Relaxed structures from a DFT study of Ti on Mg's site next to a vacancy of O in MgO (Fm-3m)

They can include metastable forms, forms that only their symmetry keeps from distorting, and reference structures, such as a clean host or a free molecule. Many lattices were held, and may come from another functional. Learned potentials proposed many of the starting structures, and made any amorphous part.

A supercell with the defect (79 Mg, 79 O and 1 Ti atoms, net moment 2 μB), relaxed in HSE06:
159
Lattice="4.2038 8.4076 -8.4076 8.4076 8.4076 4.2038 8.4076 -8.4076 4.2038" pbc="T T T"
Mg 4.204 6.304 -6.312
O 6.307 6.309 -6.305
Mg 6.324 8.41 -6.287
Mg 8.415 10.512 -6.3
O 8.402 2.103 -4.205
Mg 10.489 2.107 -4.205
Mg 4.205 4.205 -4.205
O 6.306 4.205 -4.205
Mg 8.403 4.207 -4.205
O 10.502 4.209 -4.204
O 4.204 6.304 -4.201
Mg 6.304 6.305 -4.203
O 8.406 6.307 -4.204
Mg 10.508 6.306 -4.204
O 6.308 8.407 -4.199
Mg 8.411 8.407 -4.2
O 10.511 8.407 -4.203
O 8.412 10.509 -4.198
Mg 10.511 10.51 -4.202
O 10.508 12.609 -4.203
Mg 6.306 -0.001 -2.102
O 8.402 0 -2.1
Mg 10.491 0.002 -2.084
O 12.611 -0.011 -2.068
O 2.121 2.103 -2.121
Mg 4.211 2.104 -2.107
O 6.306 2.102 -2.102
Mg 8.4 2.104 -2.098
O 10.49 2.102 -2.083
Mg 12.611 2.106 -2.081
O 14.733 2.103 -2.083
O 4.207 4.205 -2.102
Mg 6.306 4.205 -2.102
O 8.405 4.205 -2.102
Mg 10.508 4.202 -2.101
O 12.611 4.209 -2.095
Mg 14.714 4.202 -2.1
O 6.306 6.306 -2.102
Mg 8.408 6.303 -2.103
O 10.51 6.305 -2.103
Mg 12.611 6.307 -2.101
O 14.713 6.305 -2.102
Mg 6.306 8.407 -2.102
O 8.409 8.407 -2.103
Mg 10.512 8.407 -2.103
O 12.613 8.407 -2.104
Mg 14.712 8.407 -2.105
Mg 8.41 10.511 -2.103
O 10.512 10.509 -2.102
Mg 12.613 10.51 -2.103
O 14.713 10.509 -2.105
Mg 10.511 12.613 -2.104
O 12.612 12.61 -2.1
Mg 14.712 12.613 -2.104
Mg 6.306 -2.104 0
O 8.407 -2.1 -0.002
Mg 10.51 -2.103 0
O 2.136 -0.011 0
Mg 4.217 -0.003 0.001
O 6.306 0 0.001
Mg 8.403 0 0.003
O 10.506 -0.001 0.005
Mg 12.61 -0.003 0.013
Mg 2.123 2.107 0
O 4.21 2.103 0
Mg 6.306 2.104 0.002
O 8.402 2.102 0.005
Mg 10.504 2.104 0.007
O 12.61 2.103 0.005
Mg 14.718 2.104 0.007
Mg 4.209 4.207 0
O 6.306 4.205 0
Mg 8.407 4.205 0.001
O 10.508 4.205 0.003
Mg 12.611 4.207 0.005
O 14.713 4.205 0.003
Mg 16.816 4.205 0
Mg 6.307 6.305 -0.001
O 8.408 6.304 -0.003
Mg 10.509 6.304 -0.001
O 12.612 6.308 0.001
Mg 14.712 6.304 -0.001
O 16.812 6.304 0
Mg 18.924 6.305 -0.001
Mg 8.409 8.405 -0.014
O 10.513 8.407 -0.005
Mg 12.616 8.408 -0.004
O 14.713 8.407 -0.002
Mg 16.802 8.405 -0.002
O 18.882 8.397 -0.001
Mg 10.515 10.512 -0.007
O 12.617 10.509 -0.005
Mg 14.713 10.511 -0.003
O 10.51 12.613 -0.003
O 4.201 -4.202 2.101
Mg 6.305 -4.206 2.1
O 8.408 -4.198 2.094
Mg 10.511 -4.206 2.1
Mg 4.205 -2.104 2.101
O 6.306 -2.102 2.102
Mg 8.408 -2.101 2.1
O 10.509 -2.102 2.102
Mg 12.611 -2.104 2.102
O 4.209 0 2.105
Mg 6.307 -0.001 2.104
O 8.406 -0.001 2.103
Mg 10.507 -0.001 2.103
O 12.61 -0.001 2.102
O 6.306 2.102 2.104
Mg 8.406 2.102 2.103
O 10.507 2.102 2.102
Mg 12.609 2.104 2.102
O 14.713 2.102 2.101
O 4.207 4.205 2.103
Mg 6.307 4.205 2.103
O 8.407 4.202 2.1
Mg 10.508 4.206 2.103
O 12.611 4.205 2.102
Mg 14.713 4.206 2.101
O 16.816 4.205 2.101
O 6.305 6.309 2.101
Mg 8.408 6.304 2.108
O 10.511 6.309 2.101
Mg 12.612 6.305 2.103
O 14.713 6.306 2.102
Mg 16.814 6.305 2.1
O 18.916 6.309 2.102
O 8.408 8.397 2.067
Mg 10.528 8.41 2.084
O 12.617 8.408 2.099
Ti 8.407 -8.271 4.204
Mg 8.408 -4.196 4.204
O 10.517 -4.198 4.204
O 8.408 -2.103 4.204
Mg 10.511 -2.101 4.203
O 12.613 -2.1 4.203
Mg 8.408 -0.001 4.203
O 10.508 -0.001 4.202
Mg 12.608 0 4.199
O 14.711 -0.001 4.198
O 8.408 2.101 4.204
Mg 10.508 2.102 4.201
O 12.607 2.101 4.197
Mg 14.709 2.104 4.196
O 16.816 2.103 4.198
Mg 8.408 4.2 4.203
O 10.511 4.201 4.203
Mg 12.61 4.205 4.202
O 14.713 4.205 4.2
Mg 16.816 4.207 4.198
O 8.408 6.276 4.203
Mg 10.503 6.305 4.204
O 12.615 6.304 4.204
Mg 12.61 -2.103 6.306
O 12.606 -0.001 6.302
Mg 14.695 0.003 6.287
Mg 12.605 2.104 6.299
O 14.694 2.102 6.286
Mg 16.816 2.107 6.284
